DFT results

ScInN$_2$ (space group P-4m2), superlattice period 1 + 1 by GGA-PBEsol → elastic Debye temperature 395.5 K
Mo$_2$SiGe$_3$ (space group Amm2) by PET-MAD-S 1.6 (machine-learned potential) → elastic Debye temperature 574.5 K